Simulation summary

The interstitial O-O pair in W (Im3̄m) (108-site supercell, 2.19 Å apart, sharing 2 host neighbours, each O beside 4 W) was studied in RPBE on rescaled r2SCAN geometries (remark: not checked against measurements; the interaction reaches far, so further shells and periodic images may matter), where its binding energy of the complex (positive if association is favoured) equals 1.029 eV.

Within r2SCAN, the C-N pair (both atoms off-center substitutionals on Ni sites) in Ni1 Si1 (Pnma) (MnP type structure, 96-site supercell, 2.80 Å apart, on lattice sites 2.65 Å apart, sharing no host neighbours, C beside 4 Si, N beside 3 Si and 1 Ni) (remark: not checked against measurements; may include binding to the vacancies beside the guests; the interaction reaches far, so further shells and periodic images may matter) is found to have a binding energy of the complex (positive if association is favoured) of 1.277 eV.

Within r2SCAN+rVV10, one Cl atom on free-standing monolayer 1H-WS2 with one S vacancy in the upper face (remark: barely checked against measurements) is found to have an energy required to remove the atom from its most stable site to the free-atom state of 2.87 eV, a formation energy at the deepest site with ½ Cl₂ as reference of -1.58 eV and a deepest-site energy referenced to an adatom on the defect-free sheet of -2.08 eV.

single Sc atom on S-deficient freestanding monolayer 1T-TiS₂, with a closest pair of S atoms removed from the top and bottom surfaces was studied in RPBE on r2SCAN+rVV10 geometries (remark: the same calculation in r2SCAN+rVV10 missed its lab check; the empty opening is metastable; at its deepest site the atom has taken the place of one Ti, which it pushed off), where its −ΔE_ads at the most stable site, relative to the free atom equals 5.06 eV and its energy relative to an adatom on the pristine sheet at its deepest site equals 0.49 eV.